DFT results

Within PBEsol on HSE06 geometries, the model's only As atom bonded to three Ga in the GaAs in a stack of HfO2 layer on the (110) surface of GaAs (remark: atoms' shifts narrowly missed their lab check; one small model of the interface) is found to have an initial-state As 3d binding-energy shift (relative to the mean line inside the GaAs) of -0.21 eV.